Simulation summary

Crystal  Space group  Case  Method  Computed band gap [eV]  experimental value
In2SiS2Se  P-1  sheet, 2 layers  rVV10  1.65  -
AlCoRhRu (112̄0)  P3m1  5.4 Å thick film  DFT-HSE06  0.00  -
AuPt₂Ru  R3̄m  -  SOGGA  0.00  -
AlFe₃ (101̄1)  P6₃/mmc  9.0 Å thick film  DFT-HSE06  0.00  bulk AlFe3 (Fm-3m): band gap 0 eV (metallic, no gap)
Mo  -  (001) film, about 8 Å thick, with Nb for the outermost Mo  HSE12s  0.00  -
Al₂Ga₃YN₆  P2  -  RS-DDH  3.44  -
TiBa₆O₈  Fm3̄m  -  HSEsol  3.30  -
BiSe₂  C2/m  -  r²SCAN0  2.08  -
InAg₂Y₃  P4/mmm  -  DFT-r2SCAN  0.00  -
Ca₄S₃ (101̄1)  R3̄m  6.8 Å thick film  DFT-HSE06  0.00  -
HfZrTi2As2  Cmcm  -  HSEsol  0.00  -
PtSrGe₃ (100)  I4mm  6.7 Å thick film  rVV10  0.00  bulk PtSrGe3 (BaNiSn3 type, I4mm): band gap 0 eV (a metal, no gap)
CsLaTe2  R3m  -  HISS  2.58  -
Ga₃In  -  (100) slab, t_film ≈ 8 Å, surface ∥ parent {110}_tet  HISS  0.00  -
Sc4Zr  I4/m  (110) surface, 10.1 Å film  HISS  0.00  -
Al₄CuCo₂Pt  I4/mmm  -  DFT-HSE06  0.00  -